First-principles data

We ran HISS on near-interfacial V_O defect containing 2 added H atoms, a-La2O3 on a-SiO2 (in the amorphous La2O3, 1.8 Å away from interface 1) (remark: one site in one model; not checked against measurements) and found that its binding energy (positive if bound) relative to 2 free H atoms (charge 0 before and after) is 7.07 eV and its binding energy (positive if bound) relative to 2 free H atoms (Fermi level at the CBM of amorphous La2O3) is 7.07 eV.
We ran r2SCAN meta-GGA on an O vacancy with added 2 H near the interface of SiO2 on Si(001) (model 2) (in the amorphous SiO2, 1.4 Å away from interface 1) (remark: one site in one model; not checked against measurements) and found that its binding energy (positive if bound) relative to 2 free H atoms (charge 0 before and after) is 5.20 eV, its binding energy (positive if bound) relative to 2 free H atoms (Fermi level at the VBM of Si) is 5.20 eV, its binding energy (positive if bound) relative to 2 free H atoms (Fermi level at mid-gap of Si) is 5.20 eV and its binding energy (positive if bound) relative to 2 free H atoms (Fermi level at the CBM of Si) is 5.20 eV.
When a near-interface Si vacancy bearing 2 H atoms in the HfSiO4/Si(001) stack (depth 3.1 Å in the Si, upper (001) face against HfSiO4, interface 1) is calculated with HSE06 hybrid DFT (remark: one site in one model; includes a wider rearrangement of the stack; the defect moves or rebonds away from this site; not checked against measurements), the binding energy (positive if bound) relative to 2 free H atoms (charge 0 before and after) is 5.03 eV, the binding energy (positive if bound) relative to 2 free H atoms (charge -1 before and after) is 5.02 eV, the binding energy (positive if bound) relative to 2 free H atoms (Fermi level at the VBM of Si) is 5.03 eV, the binding energy (positive if bound) relative to 2 free H atoms (Fermi level at mid-gap of Si) is 5.03 eV and the binding energy (positive if bound) relative to 2 free H atoms (Fermi level at the CBM of Si) is 5.03 eV.
When a Si vacancy with added 2 H near the interface of Si2N2O on Si(001) (3.5 Å into the Si from interface 1) is calculated with HSE06 hybrid DFT (remark: one site in one model; a broken-symmetry spin state; includes a wider rearrangement of the stack; not checked against measurements), the binding energy (positive if bound) relative to 2 free H atoms (charge 0 before and after) is 6.95 eV.
When an O vacancy with 2 H atoms added near the interface between Al2O3 and In0.5Ga0.5As(110) (in a-Al2O3, 0.3 Å from In0.5Ga0.5As/Al2O3 interface 1 at the top In0.5Ga0.5As(110) surface) is calculated with HISS (remark: one site in one model; includes a wider rearrangement of the stack; not checked against measurements), the binding energy (positive if bound) relative to 2 free H atoms (charge 0 before and after) is 3.10 eV, the binding energy (positive if bound) relative to 2 free H atoms (Fermi level at mid-gap of In0.5Ga0.5As) is 4.62 eV and the binding energy (positive if bound) relative to 2 free H atoms (Fermi level at the CBM of In0.5Ga0.5As) is 3.79 eV.
When O vacancy decorated with 2 H atoms near the (001) interface of monoclinic HfO2 on amorphous SiO2 (in the amorphous SiO2, 2.0 Å away from interface 1) is calculated with HISS (remark: one site in one model; a nearby site is lower; a lower state of another sort isn't counted; not checked against measurements), the binding energy (positive if bound) relative to 2 free H atoms (charge 0 before and after) is 5.06 eV and the binding energy (positive if bound) relative to 2 free H atoms (Fermi level at the CBM of monoclinic HfO2) is 5.06 eV.
When an O vacancy with 2 H atoms added near the interface between HfO2 and GaN(0001) (interface 1, GaN (0001) (Ga face)/amorphous HfO2, d = 0.8 Å into the HfO2) is calculated with r2SCAN meta-GGA (remark: one site in one model; includes a wider rearrangement of the stack; not checked against measurements), the binding energy (positive if bound) relative to 2 free H atoms (charge 0 before and after) is 4.99 eV and the binding energy (positive if bound) relative to 2 free H atoms (Fermi level at the CBM of GaN) is 4.99 eV.
We ran HISS on near-interfacial V_O defect containing 2 added H atoms, a-Al2O3 on a-SiO2 (in the amorphous Al2O3, 2.6 Å away from interface 1) (remark: one site in one model; not checked against measurements) and found that its binding energy (positive if bound) relative to 2 free H atoms (charge 0 before and after) is 6.18 eV and its binding energy (positive if bound) relative to 2 free H atoms (Fermi level at the CBM of amorphous Al2O3) is 5.83 eV.
We ran HISS on a single oxygen vacancy with 2 extra H near the amorphous SiO2/amorphous InGaZnO4 heterointerface (model 2) (in the amorphous SiO2, 5.7 Å away from interface 2) (remark: one site in one model; includes a wider rearrangement of the stack; not checked against measurements) and found that its binding energy (positive if bound) relative to 2 free H atoms (charge +2 before and after) is 2.73 eV and its binding energy (positive if bound) relative to 2 free H atoms (Fermi level at the CBM of amorphous InGaZnO4) is 6.00 eV.
When an N vacancy with added 2 H near the interface of Al2O3 on GaN(0001) (1.5 Å into the GaN from interface 1, the Ga face, (0001), of GaN against Al2O3) is calculated with HSE06 hybrid DFT (remark: one site in one model; the defect moves or rebonds away from this site; includes a wider rearrangement of the stack; the passivant doesn't stay bonded at the defect; its depth differs with its charge; not checked against measurements), the binding energy (positive if bound) relative to 2 free H atoms (charge +3 before and after) is 3.80 eV, the binding energy (positive if bound) relative to 2 free H atoms (Fermi level at the VBM of GaN) is 6.61 eV and the binding energy (positive if bound) relative to 2 free H atoms (Fermi level at mid-gap of GaN) is 3.80 eV.
When a complex of one oxygen vacancy and 2 hydrogen atoms near the interface of orthorhombic-phase Hf0.5Zr0.5O2(100) on amorphous SiO2 (within orthorhombic-phase Hf0.5Zr0.5O2 at a distance of 0.3 Å from interface 1) is calculated with HISS (remark: one site in one model; its depth differs with its charge; not checked against measurements), the binding energy (positive if bound) relative to 2 free H atoms (charge +2 before and after) is 5.02 eV.
When a complex of one oxygen vacancy and 2 hydrogen atoms near the interface of HfO2 on Si(001) (6.5 Å deep in a-HfO2 from interface 1 (top (001) surface of Si)) is calculated with HSE06 hybrid DFT (remark: one site in one model; a lower structure may be missing; not checked against measurements), the binding energy (positive if bound) relative to 2 free H atoms (charge +2 before and after) is 5.48 eV, the binding energy (positive if bound) relative to 2 free H atoms (Fermi level at the VBM of Si) is 5.48 eV and the binding energy (positive if bound) relative to 2 free H atoms (Fermi level at mid-gap of Si) is 5.48 eV.
We ran HSE06 hybrid DFT on a complex of one nitrogen vacancy and 2 hydrogen atoms near the interface of Si3N4 on Si(001) (in the amorphous Si3N4, 2.1 Å away from interface 1) (remark: one site in one model; the defect moves or rebonds away from this site; not checked against measurements) and found that its binding energy (positive if bound) relative to 2 free H atoms (charge +1 before and after) is 4.16 eV and its binding energy (positive if bound) relative to 2 free H atoms (Fermi level at the VBM of Si) is 4.86 eV.
We ran HSE06 hybrid DFT on an N vacancy with added 2 H near the interface of Si3N4 on the polar faces of GaN (1.4 Å into the GaN from interface 1, the Ga face, (0001), of GaN against Si3N4) (remark: one site in one model; a lower state of another sort isn't counted; not checked against measurements) and found that its binding energy (positive if bound) relative to 2 free H atoms (charge -1 before and after) is 3.60 eV.
We ran r2SCAN+rVV10 on a V_O–2H complex near the a-Al2O3/monolayer WSe2 interface (in the amorphous Al2O3, 1.7 Å away from interface 1) (remark: one site in one model; includes a wider rearrangement of the stack; not checked against measurements) and found that its binding energy (positive if bound) relative to 2 free H atoms (charge +1 before and after) is 5.21 eV and its binding energy (positive if bound) relative to 2 free H atoms (Fermi level at the VBM of monolayer WSe2) is 6.22 eV.
When an In vacancy with added 2 H near the interface of amorphous HfO2 on amorphous In2O3 (0.8 Å into the amorphous In2O3 from interface 1) is calculated with HISS (remark: one site in one model; the carrier is trapped on other atoms nearby; not checked against measurements), the binding energy (positive if bound) relative to 2 free H atoms (charge 0 before and after) is 9.46 eV.
We ran r2SCAN meta-GGA on an O vacancy with added 2 H near the interface of Al2O3 on Ga-terminated GaAs(001) (0.1 Å into the amorphous Al2O3 from interface 1, the upper cation-terminated (001) face of GaAs against Al2O3) (remark: one site in one model; not checked against measurements) and found that its binding energy (positive if bound) relative to 2 free H atoms (charge -1 before and after) is 4.81 eV.